{"formula": "Si diffusion along the Σ5 (001) twist grain boundary in bcc W", "xc": "GGA-PBEsol", "remark": "the same calculation in r2SCAN missed its lab check", "diffusion barrier of the Si interstitial or interstitialcy along [310] [eV]": 1.85, "diffusion barrier of the Si interstitial or interstitialcy along [-130] [eV]": 1.85}
{"formula": "Si diffusion along the Σ3 (112)[1-10] symmetric tilt grain boundary in fcc Ir", "xc": "RPBE", "remark": "the same calculation in r2SCAN missed its lab check; may depend on the cell's width", "diffusion barrier of the Si interstitial or interstitialcy along [11-1] [eV]": 2.95}